* adsorbate-free Ir (111) facet, surface Ir atom (bonded to H and 9 Ir, and to Si of the adsorbate; 0.1 Å above the adsorbate-free surface's top heavy atom; one of 2 alike) beside reacted SiH2(NEt2)2 (split into C8H20N2Si (on Ir) and 2 × H (on Ir)), adsorption density 0.63 nm⁻²: RPBE ΔSCF on r2SCAN+rVV10 geometries (remark: its lab check passed, but had no case like this; other products may be lower) Ir 4f7/2 core-level binding energy relative to E_F (calibrated against one experimental peak) 60.51 eV, Ir 4f7/2 core-level shift with respect to the substrate line -0.30 eV